| crystal | case | theory | remark | result |
|---|---|---|---|---|
| clean Al(111) | O atom (bonded to C and Si; O-C 1.47 Å, O-Si 1.66 Å) of intact adsorbed Si(OEt)4, θ = 0.91 nm⁻² | PBEsol ΔSCF on r2SCAN+rVV10 geometries | not checked against measurements; the hole is probably overscreened in this small cell | core-level O 1s binding-energy shift (relative to O bonded to C and Si in gaseous Si(OEt)4, after adding the adsorbate-free surface's work function) 0.01 eV |
| the reaction SiH3N(CH3)2* → N(CH3)2* + SiH3* on Ni/Si-terminated NiSi(111) precovered with 3.5 N(CH3)2 per nm² | 1.16 nm² cell | harmonic transition-state theory on RPBE//rev-vdW-DF2 | an adsorbed state may be short-lived; the barrier may be far too high, as the path may not begin at the reactant's lowest pose; the layer rearranges into a higher form than its reference, and a lower one may exist; getting through the layer probably has a higher barrier; may be too fast, as any rise to the separated fragments isn't counted; the reactant is unbound in this method, so this means little | log10 of the forward rate constant in s⁻¹ (200 °C) -12.2; log10 of the forward rate constant in s⁻¹ (300 °C) -8.3; log10 of the forward rate constant in s⁻¹ (400 °C) -5.7 |
| 2nd TS of Mo-O scission in MoO3 wet etching (etchant HF, water solvent, cluster model MoO2(OH)-OMoO2OH) | 6 further explicit waters, etchant at 1 mol/L, a path on which the metal first binds the new group; at this point: H transfer | ωB97M-V/SMD//B3LYP-D4 | - | Mo-O Wiberg bond order (bond to the leaving group) 0.15; intrinsic atomic orbital charge on the central Mo 1.92 e; intrinsic atomic orbital charge on the leaving O -0.79 e |
| amorphous Ga-Zn-O with Ga:Zn = 2:1 | Ga atom (bonded to 4 O; 2.41 Å from the defect) at interstitial H (charge +1; as a hydroxyl; nearest metals Ga at 2.2 Å, Ga at 2.4 Å, Ga at 2.6 Å, Ga at 3.1 Å and Zn at 3.3 Å) | LAK on r2SCAN geometries | such values missed their lab check; a learned potential made the glass | quadrupole coupling C_Q of ⁷¹Ga -14.7 MHz |